Computed values

When a single Zr atom adsorbed at an A-type, square-microfaceted step of Co(0001) is calculated with r²SCAN+rVV10 (remark: this method missed its lab check on metal adatoms), the ΔE_ads at the bottom of the step, from the free atom (negative for exothermic adsorption) is -6.601 eV.

When a single Co adatom at an A step (with a square microfacet) of Zn(0001) is calculated with RPBE (remark: the same calculation in r2SCAN+rVV10 missed its lab check on metal adatoms; the adatom is metastable, as it's lower once it enters or rearranges the surface), the ΔE_ads at the bottom of the step, from the free atom (negative for exothermic adsorption) is -2.949 eV.

When a single Ir atom adsorbed at the B step edge (triangular microfacet) of Pt(111) is calculated with r²SCAN+rVV10 (remark: this method missed its lab check on metal adatoms; functionals disagree on its spin; the slab's magnetism may be an artefact), the ΔE_ads at the bottom of the step, from the free atom (negative for exothermic adsorption) is -5.943 eV.

We ran RPBE on a single Zn atom adsorbed at the B step edge (triangular microfacet) of Cu(111) (remark: the same calculation in r2SCAN+rVV10 missed its lab check on metal adatoms) and found that its ΔE_ads at the bottom of the step, from the free atom (negative for exothermic adsorption) is -1.151 eV.

When a single Ag atom adsorbed at an A-type, square-microfaceted step of Al(111) is calculated with PBEsol (remark: the same calculation in r2SCAN+rVV10 missed its lab check on metal adatoms), the ΔE_ads at the bottom of the step, from the free atom (negative for exothermic adsorption) is -3.223 eV.

We ran r²SCAN+rVV10 on a single Mo atom adsorbed at an A-type, square-microfaceted step of Mg(0001) (remark: this method missed its lab check on metal adatoms; the adatom is metastable, as it's lower once it enters or rearranges the surface) and found that its ΔE_ads at the bottom of the step, from the free atom (negative for exothermic adsorption) is -2.604 eV.

We ran r²SCAN+rVV10 on a single Zr adatom at a close-packed step of W(110) (remark: this method missed its lab check on metal adatoms; the slab's magnetism may be an artefact) and found that its ΔE_ads at the bottom of the step, from the free atom (negative for exothermic adsorption) is -7.207 eV.

When a single Ta atom adsorbed at an A-type, square-microfaceted step of Ti(0001) is calculated with PBEsol (remark: the same calculation in r2SCAN+rVV10 missed its lab check on metal adatoms; the adatom is metastable, as it's lower once it enters or rearranges the surface), the ΔE_ads at the bottom of the step, from the free atom (negative for exothermic adsorption) is -7.743 eV.